Simulation summary

With r²SCAN, we obtain for Cu3Si(111) surface [Pm-3m] (film 10.4 angstroms in thickness) an average distance from each atom to its closest neighbor of 2.509 Å, a film thickness (nucleus to nucleus) of 8.427 Å and a separation of the closest pair of atoms of 2.475 Å. With optPBE-vdW, we obtain for Ca3PdNi(010) surface [P2_1/m] (film 6.2 angstroms in thickness) an E_vac − EF of 2.96 eV.